First-principles data

Nb<sub>5</sub>Ta<sub>8</sub> (1 0 0) surface in P-1, 10.5 Å thick | hybrid DFT (HSE06) | E<sub>vac</sub> − E<sub>F</sub> 4.13 eV